Simulation summary

Bi2O6S (space group No. 15) | HSE | formation enthalpy -1.34 eV per atom
MoO4Rb2 (space group No. 62) | HSE | formation enthalpy -2.10 eV per atom [lab value: MoO4Rb2 (C2/m): formation enthalpy = -1493.7 kJ/mol]
BeHg4Se5 (space group No. 82) | r2SCAN+rVV10 | formation enthalpy -0.36 eV per atom
GdGeIr (space group No. 62) | r2SCAN+rVV10 | formation enthalpy -0.95 eV per atom
Cu2Pd3Se4 (space group P21/c) | GGA-PBEsol | formation enthalpy -0.26 eV per atom
Hf3Ni4Ge2Si2 (space group Immm) | r²SCAN | formation enthalpy -0.81 eV per atom
Al2CdGeN4 (space group No. 31) | r²SCAN | formation enthalpy -0.84 eV per atom
TaV (space group Cmmm) | r²SCAN | formation enthalpy 0.05 eV per atom
AgLi24Nb7O32 (space group No. 160) | r²SCAN | formation enthalpy -2.44 eV per atom
H2Ti3 (space group No. 71) | r²SCAN | formation enthalpy -0.28 eV per atom
GaMg3Pt2 (space group No. 227) | r²SCAN | formation enthalpy -0.77 eV per atom
Cu2GeNi4Si (space group No. 123) | r²SCAN | formation enthalpy -0.23 eV per atom
SmCuO2 (space group R-3m) | HSE | formation enthalpy -2.43 eV per atom
double perovskite NbO6SmSr2 | r²SCAN | formation enthalpy -3.33 eV per atom
Mo32SSi16 (space group No. 121), spin polarization neglected | r²SCAN | formation enthalpy -0.25 eV per atom
F40Mg7PbSb8 (space group No. 1) | r²SCAN | formation enthalpy -2.95 eV per atom